## cubic Cs₃SO₄F (P4̄3m), selenium-on-fluorine substitution, substituted fraction x = 1/4
r²SCAN+D4 results
net spin moment of the cell: 1 μB

## α-caesium antimony chloride (P3̄m1), germanium-on-antimony substitution, substituted fraction x = 1/4
PBEsol results
remark: doubtful: the moment doesn't fit the electron count, so bands are partly filled on this k-mesh
net spin moment of the cell: 0.556 μB
largest spin moment on one atom: 0.123 μB

## trigonal Mg₃CdZn₄S₈ (P3m1), neutral magnesium-site vacancy (site 2 of 3), cell size N_atoms = 64
r²SCAN results
remark: doubtful: the moment doesn't fit the electron count, so bands are partly filled on this k-mesh
net spin moment of the cell: 1.661 μB
largest spin moment on one atom: 0.365 μB

## VNbW2O10 (P4mm), neutral O vacancy (next to 1 Nb), 28-atom cell
PBEsol results
remark: doubtful
net spin moment of the cell: 0.270 μB

## monoclinic Y₂SiMoO₈ (C2), neutral yttrium-site vacancy (site 2 of 2), cell size N_atoms = 24
HLE16 results
net spin moment of the cell: 3.001 μB
largest spin moment on one atom: 0.717 μB

## monoclinic CdZn₇S₆Se₂ (Cm), antimony-on-sulfur substitution (site 1 of 6), substituted fraction x = 1/12
r²SCAN results
remark: doubtful: the moment doesn't fit the electron count, so bands are partly filled on this k-mesh
net spin moment of the cell: 0.778 μB
largest spin moment on one atom: 0.207 μB

## trigonal Ba₂H₃Br (P3̄m1), selenium-on-bromine substitution, substituted fraction x = 1/9
EV93 results
remark: doubtful: the k-mesh, or the interpolation on it, may be too coarse
net spin moment of the cell: 0.490 μB
largest spin moment on one atom: 0.026 μB

## TiGeO4 (Pmc21), N substituting for O (next to 2 Ge and 1 Ti), 1 in 16
vdW-DF2 results
net spin moment of the cell: 1 μB
largest spin moment on one atom: 0.535 μB

## Na2ScAgCl6 (R3), neutral Na vacancy (site 2 of 2), 30-atom cell
r²SCAN+D3(BJ)-ATM results
net spin moment of the cell: 1 μB
largest spin moment on one atom: 0.253 μB

## thortveitite-type scandium digermanate (C2/m), silver-on-germanium substitution, substituted fraction x = 1/6
r²SCAN+D3(BJ) results
net spin moment of the cell: 1 μB
largest spin moment on one atom: 0.591 μB

## βII-dilithium manganese silicate, copper-on-manganese substitution, substituted fraction x = 1/4
mTASK results
net spin moment of the cell: 16 μB
largest spin moment on one atom: 4.618 μB

## mcbirneyite (copper(II) orthovanadate), manganese-on-copper substitution (4-fold site), substituted fraction x = 1/6
GAM results
remark: doubtful: the moment doesn't fit the electron count, so bands are partly filled on this k-mesh
net spin moment of the cell: 5.054 μB
largest spin moment on one atom: 3.768 μB